First-principles data

At the r2SCAN meta-GGA level, Co5Ga3 (Cmmm) shows a percent change of axes for 1 percent of volume (a) of 0.34, a percent change of axes for 1 percent of volume (b) of 0.34 and a percent change of axes for 1 percent of volume (c) of 0.32.

According to r2SCAN meta-GGA, reedmergnerite (BNaO8Si3) has a static dielectric constant of 5.8.

At the r2SCAN meta-GGA level, ErTaO4 (P2/c) shows a percent change of axes for 1 percent of volume (a) of 0.22, a percent change of axes for 1 percent of volume (b) of 0.57 and a percent change of axes for 1 percent of volume (c) of 0.21.

According to r2SCAN meta-GGA, alpha-aluminium arsenate (evaluated at temperature T = 600 K) has a frequency below which heat is carried (50%) of 54 cm-1 and a frequency below which heat is carried (90%) of 231 cm-1.

At the r2SCAN meta-GGA level, Li2In2SiS6 (Cc) shows an electron Frohlich coupling of 1.37, an electron polaron binding of 48 meV, an electron polaron mass of 0.54 m_e, a hole Frohlich coupling of 2.27, a hole polaron binding of 82 meV and a hole polaron mass of 1.8 m_e.

According to r2SCAN meta-GGA, SrNb2O6 (P21/c) (remark: without LO-TO splitting) has a highest zone-center phonon of 888 cm-1.

At the r2SCAN meta-GGA level, EuPS3 (P21/c) (at 600 K) shows a frequency below which heat is carried (50%) of 27 cm-1 and a frequency below which heat is carried (90%) of 53 cm-1.

At the r2SCAN meta-GGA level, AgPS (Pnma) shows a strongest infrared line of 497 cm-1, a strongest infrared line's intensity of 152 km/mol, a total infrared intensity of 347 km/mol and a highest polar longitudinal frequency of 527 cm-1.